Calculated properties

Calculations on a sheet of InSbSeTe2 (+6% biaxial strain in its plane) with DFT (PBE) (remark: doubtful) yield a CBM depth below vacuum of 5.27 eV.
Calculations on an isolated sheet of InBi2SbTe6 with DFT (PBE) (remark: doubtful) yield a CBM depth below vacuum of 4.75 eV.
With HSE06@PBE, we obtain for a sheet of SnBrI (on the lattice of PbBrI) (remark: doubtful) a CBM depth below vacuum of 3.93 eV.
Calculations on an isolated sheet of gallium telluride (GaTe) (-1% equibiaxial in-plane strain) with r2SCAN+rVV10 yield a CBM depth below vacuum of 3.70 eV.
With DFT (PBE), we obtain for an isolated sheet of GaSbBr6 a CBM depth below vacuum of 4.50 eV.
With HSE06@PBE, we obtain for an isolated sheet of bismuth telluride (Bi2Te3) a CBM depth below vacuum of 4.29 eV.
Calculations on an isolated sheet of gallium selenide (GaSe) with PBE+D4 yield a CBM depth below vacuum of 3.72 eV.
Calculations on a sheet of WMoTe4 (+6% uniaxial strain along a shortest lattice vector) with DFT (PBE) yield a CBM depth below vacuum of 4.03 eV.
With DFT (PBEsol), we obtain for an isolated sheet of aluminum chloride (AlCl3) (-1% equibiaxial in-plane strain) a CBM depth below vacuum of 2.25 eV.
Calculations on an isolated sheet of BiGe2SbS5 (+1.5% equibiaxial in-plane strain) with DFT (r2SCAN) (remark: doubtful) yield a CBM depth below vacuum of 5.08 eV.
With rev-vdW-DF2, we obtain for an isolated sheet of ordered Sn0.5Ge0.5S (+0.75% in-plane uniaxial strain perpendicular to the shortest lattice vector) a CBM depth below vacuum of 4.03 eV.
With DFT (PBEsol), we obtain for an isolated sheet of GeBi2Te4 (+1% equibiaxial in-plane strain) (remark: doubtful) a CBM depth below vacuum of 4.39 eV.